Ba<sub>3</sub>Au<sub>3</sub>Ag<sub>2</sub> (Cmcm) by SG4 → electronic density of states near the Fermi level (within about 0.4 eV) 0.461 states/eV per atom
tetragonal Pt<sub>3</sub>Al (P4/mbm) by rev-vdW-DF2 → electronic density of states near the Fermi level (within about 0.4 eV) 0.538 states/eV per atom
TiTa<sub>6</sub>W<sub>5</sub> (Immm), neutral vacancy on the Ta sublattice (V<sub>Ta</sub>) (next to 1 Ti and 7 W), simulation box of 24 atoms by rev-vdW-DF2 → electronic density of states near the Fermi level (within about 0.4 eV) 0.968 states/eV per atom
ScPdNi<sub>4</sub> (F-43m), neutral antisite Ni on the Pd sublattice (Ni<sub>Pd</sub>), simulation box of 24 atoms by r2SCAN+rVV10 → electronic density of states near the Fermi level (within about 0.4 eV) 1.242 states/eV per atom
rock-salt TiN (Fm-3m) by HSE06 hybrid DFT → electronic density of states near the Fermi level (within about 0.4 eV) 0.318 states/eV per atom
Ti<sub>3</sub>Co (C2/m) by optPBE-vdW → electronic density of states near the Fermi level (within about 0.4 eV) 1.307 states/eV per atom
Nb<sub>2</sub>IrPdSi<sub>2</sub> (Pmc2<sub>1</sub>), As incorporated on the Si sublattice (As<sub>Si</sub>) (site 1 of 2), 1 of 8 replaced by DFT (PBEsol) → electronic density of states near the Fermi level (within about 0.4 eV) 0.532 states/eV per atom
Zr<sub>2</sub>NiAu<sub>3</sub>Al<sub>2</sub> (P3m1), Ti incorporated on the Zr sublattice (Ti<sub>Zr</sub>) (next to 6 Al, 7 Au and 1 Ni), doped with 25% titanium by DFT (PBEsol) → electronic density of states near the Fermi level (within about 0.4 eV) 0.518 states/eV per atom
FeNiAu<sub>2</sub> (P4mm), neutral vacancy on the Ni sublattice (V<sub>Ni</sub>), simulation box of 32 atoms by HISS → electronic density of states near the Fermi level (within about 0.4 eV) 0.241 states/eV per atom, spin polarization P close to the Fermi level -9.93 %, total spin moment per cell 32.29 μ_B, maximum site-projected spin moment 3.398 μ_B
211 MAX phase Ti<sub>2</sub>AlC, Hf incorporated on the Ti sublattice (Hf<sub>Ti</sub>), 1 of 16 replaced by DFT (PBEsol) → electronic density of states near the Fermi level (within about 0.4 eV) 0.386 states/eV per atom
CaPtAuAl<sub>2</sub> (P4/nmm), neutral vacancy on the Ca sublattice (V<sub>Ca</sub>), simulation box of 30 atoms by HSE06 hybrid DFT → electronic density of states near the Fermi level (within about 0.4 eV) 0.420 states/eV per atom
BaCuZnAl (R3m), neutral H interstitial (H<sub>i</sub>), simulation box of 32 atoms by r2SCAN+D3(BJ) → electronic density of states near the Fermi level (within about 0.4 eV) 0.457 states/eV per atom